{"compound": "monoclinic HfO2", "space_group": "P21/c", "system": "C on O's site next to Si on Hf's site, charge +4, at a 3-fold site of O, C1 symmetry, atom: the defect's C, with 2 O and 1 Si as neighbours", "method": "r²SCAN", "Einstein frequency along the stiffest axis (all other atoms fixed) [cm^-1]": 1253, "single-atom vibrational frequency along the axis of intermediate stiffness with all other atoms frozen [cm^-1]": 1147, "lowest vibrational wavenumber from the single-atom partial Hessian (all other atoms frozen) [cm^-1]": 613}
{"compound": "4H-silicon carbide", "system": "O–P defect pair (O(C)–P(Si)), 4H polytype, charge +1, Cs symmetry, atom: the defect's O, with 3 Si as neighbours", "method": "RPBE at r2SCAN's lattice", "Einstein frequency along the stiffest axis (all other atoms fixed) [cm^-1]": 539}
{"compound": "silicon-I", "system": "Au–Si defect pair (Au(Si)–Siᵢ), charge -1, C3v symmetry, atom: the defect's Si, with 1 Au and 9 Si as neighbours", "method": "r²SCAN", "Einstein frequency along the stiffest axis (all other atoms fixed) [cm^-1]": 387, "single-atom vibrational frequency along the axis of intermediate stiffness with all other atoms frozen [cm^-1]": 251, "lowest vibrational wavenumber from the single-atom partial Hessian (all other atoms frozen) [cm^-1]": 251, "ωE (stiffest axis, all other atoms clamped, 64-site cell, 1 k-point) [cm^-1]": 383}
{"compound": "alpha-quartz silicon dioxide", "system": "H–O defect pair (Hᵢ–Oᵢ), charge +1, C1 symmetry, atom: the defect's H, with 1 O as neighbours", "method": "r²SCAN", "Einstein frequency along the stiffest axis (all other atoms fixed) [cm^-1]": 3037, "single-atom vibrational frequency along the axis of intermediate stiffness with all other atoms frozen [cm^-1]": 1459, "lowest vibrational wavenumber from the single-atom partial Hessian (all other atoms frozen) [cm^-1]": 684}